perovskite BaTiO₃:Pb (6 Pb_Ba per 8 f.u.), one quasi-random atomic arrangement, vanishing stress tensor, symmetry P4mm, pseudo-cubic axes a, b, c from shortest to longest
functional: LDA
remark: the same calculation in PBEsol on the r2SCAN+rVV10 structure missed its lab check
high-frequency dielectric constant along a: 7.35
b-axis optical permittivity: 7.35
ε^∞_cc: 6.80

GdScO₃ in its perovskite form, biaxially strained (110) film, ε = -2%, Pnma structure, pseudocubic axes apc ≤ bpc
functional: PBEsol on r2SCAN+rVV10 geometries
remark: this method missed its lab check
high-frequency dielectric constant along a: 4.95
b-axis optical permittivity: 4.95
ε^∞_cc: 4.67

anatase TiO₂ co-doped with 1 Ga and 1 V on Ti sites per 16 formula units, most favorable arrangement found, P1 symmetry, no external stress, a ≤ b in the ideal anatase frame
functional: LDA
remark: the same calculation in PBEsol on the r2SCAN+rVV10 structure missed its lab check
high-frequency dielectric constant along a: 6.89
b-axis optical permittivity: 6.74
ε^∞_cc: 6.33